First-principles data

* OsC2O2I2 [No. 15]: r2SCAN+D3 volumetric mass density 5.05 g/cm^3
* Au3Na2RbTe3 [No. 167]: DFT (r2SCAN) volumetric mass density 6.44 g/cm^3, energy relative to the most stable decomposition products 43 meV per atom, E_coh 2.86 eV atom⁻¹
* Lu3C4 [No. 123]: DFT (r2SCAN) volumetric mass density 10.01 g/cm^3, energy relative to the most stable decomposition products 38 meV per atom, E_coh 6.68 eV atom⁻¹, DOS(EF) 0.25 per eV per atom
* Au2BaO2 [No. 141]: DFT (r2SCAN) volumetric mass density 9.76 g/cm^3, energy relative to the most stable decomposition products 73 meV per atom, E_coh 4.16 eV atom⁻¹